Formula & Space group & Theory & Result \\
\hline
rhombohedral GaAlNP & R3m, No. 160 & DFT-PBEsol & K$_{0}$ 109 GPa \\
In2ScAlO6 & R-3 & r2SCAN+rVV10 & E$_{f}$ -2.67 eV per atom \\
tetragonal Au$_{3}$Zn & P4/mmm, No. 123 & DFT-r2SCAN & E$_{f}$ -0.12 eV per atom \\
tetragonal Ag$_{3}$NiAl$_{4}$ & P4/mmm, No. 123 & TM & mean density of states in a window of roughly ±0.2 eV centred on E$_{F}$ 0.306 states/eV per atom \\